Q: What does DFT-PBEsol give for a (110)-oriented film of Sr$_{2}$MgZn (approximately 14 Å thick, indexed in the ordered unit cell, with Cd on the outermost Zn sites)?
A: The mean nearest-neighbour distance is 3.344 Å, the vertical height h between the lowest and highest atoms is 11.21 Å and the nearest-neighbour distance from a substitution site to the rest of the slab is 3.282 Å.

Q: What does DFT-PBEsol give for the (110) surface of TaCo2Ga (space group Fm-3m) (4.2 Å film)?
A: The mean nearest-neighbour distance is 2.386 Å, the z$_{max}$ − z$_{min}$ of the slab's atomic positions is 2.344 Å and the minimum nearest-neighbour distance is 2.344 Å.

Task: estimate the DFT-r2SCAN result for the (100) facet of Zr$_{2}$PtGa$_{2}$ (space group No. 127) (film 9.7 angstroms in thickness).
Answer: mean nearest-neighbour distance 2.632 Å, z$_{max}$ − z$_{min}$ of the slab's atomic positions 8.713 Å and minimum nearest-neighbour distance 2.498 Å

Q: What does DFT-r2SCAN give for the (10$\bar{1}$0) facet of CaPd$_{2}$Sn (space group No. 194) (film 11.8 angstroms in thickness)?
A: The mean nearest-neighbour distance is 2.736 Å, the z$_{max}$ − z$_{min}$ of the slab's atomic positions is 10.15 Å and the minimum nearest-neighbour distance is 2.628 Å.

Task: estimate the DFT-r2SCAN result for the (100) surface of MgNiSn2 (space group Cmmm) (4.6 Å film).
Answer: mean nearest-neighbour distance 2.586 Å, z$_{max}$ − z$_{min}$ of the slab's atomic positions 2.302 Å and minimum nearest-neighbour distance 2.584 Å

Task: estimate the DFT-r2SCAN result for the (010) facet of Sc$_{6}$SiS$_{5}$ (space group No. 12) (film 5.5 angstroms in thickness).
Answer: mean nearest-neighbour distance 2.560 Å, z$_{max}$ − z$_{min}$ of the slab's atomic positions 3.801 Å and minimum nearest-neighbour distance 2.476 Å

Task: estimate the DFT-PBEsol result for the (0001) facet of Au$_{6}$GeBi$_{2}$ (space group No. 164) (film 12.3 angstroms in thickness).
Answer: mean nearest-neighbour distance 2.666 Å, z$_{max}$ − z$_{min}$ of the slab's atomic positions 9.246 Å and minimum nearest-neighbour distance 2.525 Å

Q: What does HSE06+D3 give for a sheet of RhPCl2 (space group P3m1) (1 layer)?
A: The mean nearest-neighbour distance is 2.200 Å, the vertical height h between the lowest and highest atoms is 4.588 Å and the unit cell dimension a is 3.472 Å.

Q: What does DFT-r2SCAN give for the (11$\bar{2}$0) facet of Pd$_{2}$AsTe (space group No. 187) (film 7.9 angstroms in thickness)?
A: The mean nearest-neighbour distance is 2.554 Å, the z$_{max}$ − z$_{min}$ of the slab's atomic positions is 6.410 Å and the minimum nearest-neighbour distance is 2.472 Å.

Q: What does DFT-PBEsol give for a (110) film of Zr4NbPd3 (about 7 Å thick, with Ni for the outermost Pd)?
A: The mean nearest-neighbour distance is 2.708 Å, the vertical height h between the lowest and highest atoms is 4.719 Å and the nearest-neighbour distance from a substitution site to the rest of the slab is 2.536 Å.

Q: What does DFT-PBEsol give for a (10$\bar{1}$1)-oriented film of AlP$_{3}$ (~10 Å thick, outermost Al replaced by In)?
A: The mean nearest-neighbour distance is 2.275 Å, the vertical height h between the lowest and highest atoms is 7.609 Å and the nearest-neighbour distance from a substitution site to the rest of the slab is 2.501 Å.

Task: estimate the DFT-r2SCAN result for the (101) facet of δ′-Ti$_{2}$N (space group No. 141) (film 14.9 angstroms in thickness).
Answer: mean nearest-neighbour distance 2.020 Å, z$_{max}$ − z$_{min}$ of the slab's atomic positions 13.63 Å and minimum nearest-neighbour distance 1.898 Å

Q: What does DFT-r2SCAN give for the (110) facet of TiNb$_{4}$Mo$_{5}$ (space group No. 123) (film 6.8 angstroms in thickness)?
A: The mean nearest-neighbour distance is 2.733 Å, the z$_{max}$ − z$_{min}$ of the slab's atomic positions is 4.509 Å and the minimum nearest-neighbour distance is 2.673 Å.

Q: What does DFT-PBEsol give for a (010)-oriented film of ZrTaC$_{2}$ (~9 Å thick, outermost Ta replaced by Mo)?
A: The mean nearest-neighbour distance is 2.163 Å, the vertical height h between the lowest and highest atoms is 6.864 Å and the nearest-neighbour distance from a substitution site to the rest of the slab is 1.994 Å.

Q: What does DFT-r2SCAN give for the (11$\bar{2}$0) facet of Mn$_{3}$N (space group No. 187) (film 7.7 angstroms in thickness) (remark: doubtful)?
A: The mean nearest-neighbour distance is 2.059 Å, the z$_{max}$ − z$_{min}$ of the slab's atomic positions is 7.352 Å and the minimum nearest-neighbour distance is 1.886 Å.

Task: estimate the DFT-r2SCAN result for the (10$\bar{1}$0) facet of delafossite CuGaO$_{2}$ (film 4.3 angstroms in thickness).
Answer: mean nearest-neighbour distance 1.831 Å, z$_{max}$ − z$_{min}$ of the slab's atomic positions 3.506 Å and minimum nearest-neighbour distance 1.710 Å

Q: What does DFT-r2SCAN give for the (10-10) surface of MnAl5 (space group P-62m) (4.0 Å film)?
A: The mean nearest-neighbour distance is 2.659 Å, the z$_{max}$ − z$_{min}$ of the slab's atomic positions is 2.789 Å and the minimum nearest-neighbour distance is 2.633 Å.

Task: estimate the DFT-HSE06 result for the (100) facet of VHfTaO$_{6}$ (space group No. 102) (film 9.5 angstroms in thickness).
Answer: mean nearest-neighbour distance 1.927 Å, z$_{max}$ − z$_{min}$ of the slab's atomic positions 9.174 Å and minimum nearest-neighbour distance 1.827 Å

Q: What does DFT-HSE06 give for the (11$\bar{2}$0) facet of Cs$_{5}$AuAs$_{2}$ (space group No. 166) (film 15.3 angstroms in thickness)?
A: The mean nearest-neighbour distance is 3.197 Å, the z$_{max}$ − z$_{min}$ of the slab's atomic positions is 13.66 Å and the minimum nearest-neighbour distance is 2.502 Å.

Q: What does DFT-r2SCAN give for the (001) surface of Ti2Al (space group Pnma) (12.6 Å film)?
A: The mean nearest-neighbour distance is 2.736 Å, the z$_{max}$ − z$_{min}$ of the slab's atomic positions is 11.20 Å and the minimum nearest-neighbour distance is 2.668 Å.

Task: estimate the DFT-HSE06 result for the (101) surface of Sr3Al2O6 (space group I4/mmm) (11.0 Å film).
Answer: mean nearest-neighbour distance 2.019 Å, z$_{max}$ − z$_{min}$ of the slab's atomic positions 10.69 Å and minimum nearest-neighbour distance 1.743 Å

Task: estimate the DFT-PBEsol result for the (10$\bar{1}$1) facet of Ni$_{3}$Cu$_{2}$ (space group No. 166) (film 8.5 angstroms in thickness).
Answer: mean nearest-neighbour distance 2.407 Å, z$_{max}$ − z$_{min}$ of the slab's atomic positions 7.739 Å and minimum nearest-neighbour distance 2.361 Å

Q: What does DFT-r2SCAN give for the (010) facet of LaYPt$_{2}$ (space group No. 38) (film 7.6 angstroms in thickness)?
A: The mean nearest-neighbour distance is 2.845 Å, the z$_{max}$ − z$_{min}$ of the slab's atomic positions is 5.969 Å and the minimum nearest-neighbour distance is 2.786 Å.

Q: What does DFT-r2SCAN give for the (100) facet of In$_{2}$GaAsSb$_{2}$ (space group No. 119) (film 8.8 angstroms in thickness)?
A: The mean nearest-neighbour distance is 2.650 Å, the z$_{max}$ − z$_{min}$ of the slab's atomic positions is 7.283 Å and the minimum nearest-neighbour distance is 2.607 Å.